Calculated properties

When a (11-20) slab of trigonal BaNbRhO6 (space group No. 149) (5.3 Å film) is calculated with HSE06, the magnetization M is 0.00 μB per atom.
When a Sb substitutional on P (6-fold site) in hexagonal HfCr6P4 (space group No. 187) (1 in 12) is calculated with PBEsol+DMFT, the largest screened d-shell local moment in the paramagnetic phase is 1.790 μB and the maximum equal-time d-shell moment is 2.627 μB.
When a neutral Pd vacancy in MnPd2O6 (space group P-31m) (27-atom cell) is calculated with optB86b-vdW+U, the total spin magnetic moment of the cell is 4.999 μB and the highest spin moment of any atom is 2.795 μB.
We ran PBEsol on a (110) slab of orthorhombic Ta3Mo (space group No. 74) (7.9 Å film) and found that its work function is 4.04 eV.
We ran PBEsol on a (100) slab of tetragonal BaSr2CaSb2O (space group No. 107) (9.9 Å film) and found that its calculated E_g (direct) is 0.449 eV.
When a (10-10) slab of hexagonal Zr3RhGa5 (space group No. 189) (17.2 Å film) is calculated with HSE06, the calculated band gap E_g is 0.00 eV.
When a neutral missing Sn atom in cubic Co3BSn (space group No. 221) (35-atom cell, from the pure elements) is calculated with r2SCAN (remark: doubtful: the cells may be in different spin or electronic states, so their differences needn't come from the stated change), the E_form is 1.15 eV.
When a (100) slab of tetragonal TiMnSb (space group No. 129) (6.1 Å film) is calculated with BLYP (remark: doubtful), the magnetization M is 0.31 μB per atom.
We ran HSE03 on TiNb2Si3Ge3 (space group C2) and found that its density of electronic states g(E) within roughly 0.4 eV on either side of the Fermi level is 0.249 states/eV per atom and its mixing energy relative to TiNb2Ge6 and TiNb2Si6 in the C222 structure is 21.30 meV/atom.
We ran SOGGA on a neutral interstitial He atom in orthorhombic YLuS3 (space group No. 63) (30-atom cell, from the pure elements) (remark: doubtful: it includes the strain energy of another functional's geometry) and found that its E_form is 1.08 eV.
We ran r²SCAN+D3(BJ) on a Zr substitutional on Sc in monoclinic Mg9LaSc2 (space group No. 12) (1 in 6) and found that its density of electronic states g(E) within roughly 0.4 eV on either side of the Fermi level is 0.836 states/eV per atom.
We ran PBEsol on a neutral missing Rb atom in monoclinic ordered Rb0.4Na0.6Br (space group No. 12) (30-atom cell) and found that its total spin magnetic moment of the cell is 0.980 μB and its highest spin moment of any atom is 0.111 μB.
We ran r2SCAN on the (110) surface of ZnGa4Al5 (space group P2/m) (4.1 Å film) and found that its γ_surf is 0.67 J/m^2.
When Na2CdSTe (space group P3m1) is calculated with r²SCAN+SOC, the harmonic average of the effective mass of holes over crystal directions is 0.317 m_e.
We ran r2SCAN on a free-standing 2D crystal of In2AlGaS3Se (remark: doubtful) and found that its electron affinity (EA) is 4.02 eV.
When an In substitutional on Cr in tetragonal Cu4CrSe4 (space group No. 121) (1 in 4) is calculated with HSE12, the total spin magnetic moment of the cell is 5.036 μB and the highest spin moment of any atom is 3.181 μB.